Simulation summary

gas-phase dissociative electron attachment e⁻ + TeCl(SMe) → Te(SMe)⁻ + Cl by CCSD(T)//ωB97X-D3(BJ) (remark: not checked against measurements) → thermochemical onset at 0 K 0.61 eV
a-SiO$_2$ slab with 4.1 surface OH per nm², reaction O-H* + Ru(EtCp)2 → O-Ru(EtCp)* + EtCpH (Ru(EtCp)2 = bis(ethylcyclopentadienyl)ruthenium) at a full inhibitor layer of acetic acid (bound by AcOH + OH* → C2H3O2* + H2O; 3.4 per nm²), less one molecule per cell,, cell footprint 1.45 nm², gas pressure set to 10 Pa by transition-state theory on ωB97M-V//r2SCAN+rVV10 (remark: not checked against measurements; one patch of a glass that a learned potential made; the slab has a lower form; with estimated vibrations) → log10 of the net turnover frequency in s⁻¹ at 150 °C, neglecting competing reactions -21.7, log10 of the net turnover frequency in s⁻¹ at 250 °C, neglecting competing reactions -18.2, log10 of the net turnover frequency in s⁻¹ at 350 °C, neglecting competing reactions -15.8
the gas-phase protolysis WCl6 + HN(CH3)2 → W(N(CH3)2)Cl5 + HCl by ωB97X-D3(BJ) → R_W–Cl (reacting bond in reactant 1) 2.27 Å, first-reactant Mayer bond order for the W–Cl bond that undergoes reaction 1.17, Hirshfeld partial charge on the W atom of the first reactant 0.57 e, bond distance d(H–N) (reactant 2, reacting bond) 1.01 Å, MBO(H–N) for the reacting bond in the second reactant 0.98
Rh self-diffusion along the Σ3 (112)[1-10] symmetric tilt grain boundary in fcc Rh by r²SCAN (remark: this method missed its lab check) → Rh vacancy formation energy 1.56 eV, formation energy E$_f$ of the Rh self-interstitial defect 2.86 eV
amorphous In-Ga-O with In:Ga = 3:1, O atom (bonded to 2 In and 1 Ga; 3.99 Å from the defect) at an O vacancy (charge +2; the missing O was bonded to 3 In; nearest metals In at 2.3 Å, In at 2.5 Å, In at 2.6 Å, In at 2.6 Å and Ga at 3.5 Å) by r²SCAN (remark: not checked against measurements; a learned potential made the glass; without the cell's charged background, about 0.2 eV higher per unit of positive charge; with the core hole its sign may differ) → initial-state contribution to the O 1s binding energy shift from the average over O atoms in the defect-free film -0.06 eV, initial-state oxygen 1s core-electron binding energy minus that of the same atom without the defect -0.17 eV
BNB(a) → BN(a) + B(a) on the Ir(111) facet by optB88-vdW//rev-vdW-DF2 (remark: not checked against measurements) → reaction energy for separately adsorbed reactants and products 1.00 eV
a-Si$_3$N$_4$ surface bearing 4.3 NH$_2$ groups and 4.3 NH groups per nm², MoO2Cl2 adsorbed on a full inhibitor layer of 1,2-ethanedithiol (bound by ethanedithiol + NH2* → C2H5S2* + NH3; 3.4 per nm²), supercell area of 1.16 nm² by ωB97M-V//r2SCAN+rVV10 (remark: not checked against measurements; one patch of a glass that a learned potential made; the reference layer relaxed to a lower form; the slab has a lower form) → molecular E$_{ads}$, negative for exothermic adsorption -0.75 eV
non-crystalline InGaZnO$_4$, O atom (bonded to 1 In and 2 Ga; 2.82 Å from the defect) at an O vacancy holding one H (charge -1; as H on metal; the missing O was bonded to 3 In and 1 Zn; nearest metals In at 2.1 Å, Zn at 2.3 Å, In at 2.5 Å, In at 2.8 Å and Ga at 3.0 Å) by HSE06 on r2SCAN geometries (remark: such values missed their lab check; a learned potential made the glass; it may ionize in a larger cell; metals trap two of the electrons, and in HSE06 such forms are almost never as stable as charge +1; includes a lasting rearrangement of the glass) → ¹⁷O C_Q 4.73 MHz
MoO$_2$Cl adsorbed on Si-precovered Mo(110) with 16.9 Si atoms per nm², A = 1.12 nm² by rev-vdW-DF2 (remark: this method missed its lab check on clean surfaces) → chemisorption or physisorption energy (negative if bound) -3.75 eV
CH$_2$N* → HCN* + H* on Ni/Si-terminated NiSi(111) by optB88-vdW//rev-vdW-DF2 (remark: the same calculation in rev-vdW-DF2 missed its lab check) → activation energy (E$_a$) relative to the adsorbed reactant state 1.43 eV
gas-phase dissociation Ge(vinyl)4⁺ (rearranged) → Ge(vinyl)3⁺ + C2H3 by ωB97M-V//ωB97X-D3(BJ) (remark: not checked against measurements) → ΔE$_{diss}$(0 K) 1.72 eV
one Ag atom on free-standing pristine monolayer 1T-TiS2 by HSE06+rVV10 on r2SCAN+rVV10 geometries (remark: the same calculation in r2SCAN+rVV10 missed its lab check) → E$_b$ at the lowest-energy site, relative to the free atom (positive = bound) 1.88 eV, penetration transition-state energy vs. free atom 0.98 eV
the aqueous cleavage of the Si-Si bond of SiH(SiH3)(OH)-SiH3 (a cluster model of silicon) by F⁻, 3 further explicit waters, etchant at 1 mol/L, associative path by r2SCAN-D4/SMD//B3LYP-D4 (remark: this method missed its lab check; rough, as its top isn't a saddle) → Gibbs energy of activation at 25 °C taken as the largest increase from the reactants or any preceding minimum 56.3 kJ mol⁻¹, log10 k (Eyring, per bond, k in s⁻¹, 25 °C, 1 M etchant) 2.9
Te-doped polar orthorhombic Hf$_{0.5}$Zr$_{0.5}$O$_2$ (Pca2₁) with Te on 12.5% of cation sites, 0 GPa, Hf$_{14}$Zr$_{14}$Te$_4$O$_{64}$ quasirandom supercell, single configuration by r²SCAN → mean static dielectric constant at fixed strain 29.3, static k value along the long a-axis at fixed strain 32.4, ε$_{22}$^S (static) 29.1, clamped static relative permittivity along the polar axis c 26.4
a stack of MoS2, MoS2 and WS2 (bottom to top) in AbA CaC BcB stacking, sites lettered from the bottom, anions in capitals, strained to a common lattice by r2SCAN+rVV10 (remark: not checked against measurements) → theoretical bandgap energy 1.16 eV
the aqueous cleavage of the Si-Ge bond of SiF3-GeH3 (a cluster model of SiGe) by HF, 3 further explicit waters, etchant at 1 mol/L, associative path by ωB97M-V/C-PCM//B3LYP-D4 (remark: this method missed its lab check; the change with temperature is unreliable; a lower path may exist; ωB97M-V's barriers for Ge and SiGe are far above those from measured etch rates) → log10 k (Eyring, per bond, k in s⁻¹, 80 °C, 1 M etchant) -2.6
1 ML H(fcc)/Ru(0001), reaction Ru(EtCp)2 → C14H17Ru* + H* (by C-H scission; Ru(EtCp)2 = bis(ethylcyclopentadienyl)ruthenium), supercell area of 1.01 nm² by r2SCAN+rVV10 → d$_{TS}$(C–H) of the bond cleaved in the reaction 1.84 Å, lower limit of the transition-state imaginary frequency 620 cm-1, ZPE correction to the transition-state energy, relative to the separated reactants -0.16 eV
hydroxylated rutile SnO2(110), with 4.7 terminal OH and 4.7 bridging OH per nm², after replacing 4.7 OH per nm² by F, reaction OH(surface) + 1/2 F2(g) → F(surface) + 1/2 O2(g) + 1/2 H2(g), 1.29 nm² cell by HSE06//r2SCAN+rVV10 (remark: not checked against measurements; sensitive to the slab's thickness) → mean differential reaction energy over the range from zero to this coverage -0.54 eV
wurtzite GaN [P6$_3$mc], F dopant on a N site, defects of charge +2 at 1 × 10²⁰ cm⁻³, no scattering by free electrons or holes by PBEsol (partly with r2SCAN force constants) + T-matrix and Boltzmann transport (remark: the same calculation in r2SCAN missed its lab check on dopants that give free carriers; the defect's scattering is probably a little low) → average phonon-defect scattering rate at 1 THz 0.061 ns⁻¹, average phonon-defect scattering rate at 1.5 THz 0.37 ns⁻¹, average phonon-defect scattering rate at 2 THz 1.6 ns⁻¹, average phonon-defect scattering rate at 3 THz 57 ns⁻¹, average phonon-defect scattering rate at 4 THz 73 ns⁻¹, average phonon-defect scattering rate at 6 THz 71 ns⁻¹
oxidation of the In–N bond in the InN cluster model In(OH)$_2$(H$_2$O)-NH$_2$ by Br$_2$ in aqueous solution, extra explicit H2O: 3, etchant: 1 mol/L, reaction type: multistep oxidation by LC-ωPBE-D3(BJ)/SMD//B3LYP-D4 (remark: this method missed its lab check; the change with temperature is unreliable; rough, as its top isn't a saddle; the metal has fewer neighbors than in many solids, so may react far more easily than its film; the metal may hold too few waters; ωB97M-V's barriers on metals are below measured ones) → log10 k (Eyring, per bond, k in s⁻¹, 80 °C, 1 M etchant) 0.8
baddeleyite-type HfO$_2$, Al dopant on a Hf site, in the q = -1 charge state by HSE → 4th to 5th shortest Al–O interatomic distance 2.06 Å, Al–O stretching force constant for the 4th to 5th nearest O atoms -1.6 eV/Å², d(Al–O) for the 6th nearest O atom 2.14 Å, Al–O stretching force constant for the 6th nearest O atom -3.1 eV/Å², d(Al–O) for the 7th nearest O atom 2.78 Å, Al–O stretching force constant for the 7th nearest O atom -1.8 eV/Å²
the reaction AlH3* + CuI* → AlH3I* + Cu* on Cu(111) by harmonic transition-state theory on r2SCAN+rVV10//rev-vdW-DF2 (remark: the same calculation in rev-vdW-DF2 missed its lab check on barriers; close to its periodic image, so may depend on the cell's size; the barrier may be too low, as DFT didn't follow the whole path; a lower minimum lies just before the saddle; no saddle was found on the path) → log10 of the site-normalized forward rate constant in s⁻¹ at unit coverages, 200 °C 9.7, log10 of the site-normalized forward rate constant in s⁻¹ at unit coverages, 300 °C 10.4, log10 of the site-normalized forward rate constant in s⁻¹ at unit coverages, 400 °C 10.8
diamond cubic Si [Fd-3m], Sn on Si's site next to interstitial Fe, charge +1, spin 3/2, about C2v symmetry, nucleus: Si with 4 Si at 2.35 to 2.39 Å and 1 Fe at 2.79 Å, 2.79 Å from the atom with the most spin by r2SCAN on HSE06 geometries (remark: the isotropic part lacks core polarization) → isotropic HFCC of ²⁹Si -3.06 MHz, silicon-29 dipolar hyperfine coupling constant (A∥ − A$_{iso}$)/2 0.96 MHz
freestanding ZrO$_2$ membrane with (100) faces and 3 cation layers, derived from the monoclinic P21/c polymorph, clean surface by one-shot HSE06 on r2SCAN+rVV10 orbitals and geometries (remark: this method missed its lab check; the k-mesh can miss a band edge) → depth of the bulk valence band maximum below the higher of the two surface vacuum levels 8.66 eV, bulk-referenced ionization potential on the side with the lower vacuum level 7.49 eV
hexagonal Ti [P6$_3$/mmc], sheared along [$\bar{1}$2$\bar{1}$0] on (10$\bar{1}$0), cell otherwise free to relax by r²SCAN (remark: in r2SCAN the structure is unstable, or nearly so, even before it's strained; sensitive to the electronic smearing) → true stress in shear at 12.2% strain 3.85 GPa, true stress in shear at 14% strain 3.55 GPa
one Hf atom on free-standing graphene with a six-atom hole (one ring) whose 6 rim atoms are replaced by O, where it lands by r2SCAN+rVV10 (remark: this method missed its lab check) → normal distance to the central plane of the 2D layer 0.01 Å
reactant complex (RC) for the ligand-exchange reaction NbI$_5$ + AlH$_3$ → NbHI$_4$ + AlH$_2$I in the gas phase, total electron spin 0 by PW6B95-D3(BJ)//ωB97X-D3(BJ) (remark: not checked against measurements) → enthalpy minus the summed enthalpies of the isolated reactants, all at 298 K -48.5 kJ mol⁻¹
bcc W Σ33(441)[1$\bar{1}$0] STGB by r²SCAN (remark: not checked against measurements) → interfacial work of separation 4.96 J/m2
zinc-blende SiGe [F$\bar{4}$3m], Zn interstitial defect, ordered phase of the alloy, minimum-energy defect configuration at each q by r²SCAN (remark: not checked against measurements) → transition level ε(+/0) measured from the VBM 0.24 eV, linear pressure coefficient of ε(+1/0) − E$_{VBM}$ -1 meV/GPa, pressure coefficient of the (+1/0) transition level relative to the conduction band, as depth below the CBM -17 meV/GPa
amorphous indium gallium zinc oxide with an atomic ratio of In:Ga:Zn = 5:1:3, Zn atom (bonded to 5 O at 1.93 to 2.35 Å), defect-free quenched configuration #1 by r2SCAN with semicore states (remark: such values missed their lab check; a learned potential made the glass) → C_Q(⁶⁷Zn) -28.2 MHz
tetragonal (P42/nmc) Hf$_{0.5}$Zr$_{0.5}$O$_2$:Gd with Gd at a cation-site fraction of 6.25% and compensating V_O at an O-site fraction of 1.56%, ε$_{xx}$ = ε$_{yy}$ = -3% referred to the polar phase's (001) plane, this phase's own lowest-energy orientation, one SQS realization, Hf$_{15}$Zr$_{15}$Gd$_2$O$_{63}$ by GGA-PBEsol (remark: the same calculation in r2SCAN+rVV10 missed its lab check) → energy relative to the polar orthorhombic Pca2_1 film -14.4 meV per formula unit
amorphous In-Ga-Zn oxide (In:Ga:Zn = 10:1:1), In atom (bonded to 6 O; to 5 O without the defect; 3.37 Å from the defect) at an O vacancy (charge +2; the missing O was bonded to 3 In; nearest metals In at 2.3 Å, In at 2.3 Å, In at 2.5 Å, In at 3.1 Å and In at 3.2 Å) by LAK on r2SCAN geometries (remark: such values missed their lab check, which had only other elements; a learned potential made the glass) → quadrupole coupling constant C_Q of ¹¹⁵In 92 MHz